First-principles data

ZrSnS3Se (P3m1, No. 156), uniaxially strained by +1.5% along [1-100]
functional: HSE06@PBE
computed min. direct gap: 2.123 eV

rhombohedral barium titanate (R3m, No. 160), uniaxially strained by +1.6% along [0001]
functional: revPBE
computed min. direct gap: 2.870 eV
measured: unstrained BaTiO3 (tetragonal, P4mm): smallest direct gap 3.13 eV (single crystal, 298 K, from k^2 extrapolation, optical absorption edge)

silver tantalate (Pm-3m, No. 221), (001) biaxial strain, ε = +1.5%
functional: HSEsol
computed min. direct gap: 3.454 eV

Hf6S10TeSe, sheet
functional: GLLB-SC
computed min. direct gap: 1.468 eV

AlB2N3 (Fmm2, No. 42)
functional: PBE0@PBE
computed min. direct gap: 5.571 eV

nickel phosphorus trisulfide (C2/m, No. 12)
functional: PBE+D3(BJ)
computed min. direct gap: 0.722 eV
measured: band gap 1.6 eV (monoclinic, approximate)

CuPt-ordered GaAlAs2 (R3m), at 1.5 GPa
functional: HSE06@PBE
computed min. direct gap: 1.533 eV

PZT 50/50 (P4/mmm, No. 123)
functional: WC
computed min. direct gap: 1.665 eV

SrBaHf2O6 (P4/mmm, No. 123)
functional: hybrid DFT (HSE06)
computed min. direct gap: 5.484 eV

wurtzite ZnS (P63mc), started as wurtzite
functional: HSEsol
computed min. direct gap: 3.393 eV
measured: band gap 3.91 eV (2H, 2 K, gap at Gamma)

InAl2N3 (I-4m2, No. 119)
functional: HSE06@PBE
computed min. direct gap: 2.914 eV

pyrochlore-type lanthanum zirconate, uniaxially strained by -3% along [110]
functional: DFT (LDA)
computed min. direct gap: 3.712 eV

Zn6MoWN8 (Pm, No. 6), (010) biaxial strain, ε = +0.5%
functional: HSE06@PBE
computed min. direct gap: 3.955 eV

antimony selenoiodide (Pnma, No. 62), uniaxially strained by +1% along [100]
functional: PBEsol+D3
computed min. direct gap: 1.318 eV

SnGeSi2O8 (Cmm2, No. 35), (001) biaxial strain, ε = -3%
functional: LAK
computed min. direct gap: 3.876 eV

Al6PAs3Sb2 (Cm), at 2 GPa
functional: HSE06@PBE
computed min. direct gap: 1.647 eV